- amorphous Al2O3 surface bearing 7.2 OH groups per nm², reaction O-H* + MoO2Cl2 → O-MoO2Cl* + HCl at a full inhibitor layer of benzenethiol (bound by PhSH + OH* → C6H5S* + H2O; 2.7 per nm²), less one molecule per cell,, lateral cell area 1.11 nm², under 10 Pa of gas: transition-state theory on HSE06-D3(BJ)//r²SCAN+rVV10 (remark: not checked against measurements; one patch of a glass that a learned potential made; the slab has a lower form; with estimated vibrations) decadic logarithm of the rate coefficient in s⁻¹ for reaction out of the adsorbed state at 400 °C 3.5
- amorphous HfO2 surface bearing 6.7 OH groups per nm², reaction O-H* + HfCp2Me2 → O-Hf(C5H5)Me2* + CpH (HfCp2Me2 = bis(cyclopentadienyl)dimethylhafnium) at a full inhibitor layer of butanethiol (bound by BuSH + OH* → C4H9S* + H2O; 3.3 per nm²), less one molecule per cell,, lateral cell area 1.19 nm², under 10 Pa of gas: transition-state theory on ωB97M-V//r²SCAN+rVV10 (remark: not checked against measurements; one patch of a glass that a learned potential made; with estimated vibrations) decadic logarithm of the rate coefficient in s⁻¹ for reaction out of the adsorbed state at 250 °C -0.7